Computed values

gas-phase dissociation Mg(vinyl)2⁻ → Mg(vinyl) + C2H3⁻ | ωB97M-V//ωB97X-D3(BJ) (remark: not checked against measurements) | dissociation energy at 0 K 2.61 eV
the gas-phase dissociation TaF5(NCMe)⁺ (rearranged) → TaF4(NCMe)⁺ + F, NCMe: acetonitrile | ωB97M-V//ωB97X-D3(BJ) (remark: not checked against measurements) | dissociation energy at 0 K 0.42 eV
fragmentation pathway [SiH2ClI]⁺ → SiH2I + [Cl]⁺ (gas phase) | ωB97M-V//ωB97X-D3(BJ) (remark: not checked against measurements) | dissociation energy at 0 K 7.98 eV
unimolecular dissociation pathway Ge(SH)4⁻ → SH⁻ + Ge(SH)3 in vacuum | ωB97M-V//ωB97X-D3(BJ) (remark: not checked against measurements) | dissociation energy at 0 K 1.85 eV
the gas-phase dissociation ScCl2Br⁻ → ScCl2⁻ + Br | ωB97M-V//ωB97X-D3(BJ) (remark: not checked against measurements) | dissociation energy at 0 K 4.77 eV
gas-phase dissociation CF2ICF2I⁻ (in loosely held pieces) → CF2I⁻ + CF2I, parent molecule: tetrafluoro-1,2-diiodoethane | ωB97M-V//ωB97X-D3(BJ) (remark: not checked against measurements) | dissociation energy at 0 K 3.14 eV
gas-phase dissociation (SiMeCl2)2⁻ → CH3SiCl2SiCl2 + CH3⁻, parent molecule: 1,1,2,2-tetrachloro-1,2-dimethyldisilane | ωB97M-V//ωB97X-D3(BJ) (remark: not checked against measurements) | dissociation energy at 0 K 4.36 eV
the gas-phase dissociation GeF4(thf)⁺ (in loosely held pieces) → GeF4⁺ + THF, thf: tetrahydrofuran | ωB97M-V//ωB97X-D3(BJ) (remark: not checked against measurements) | dissociation energy at 0 K 5.66 eV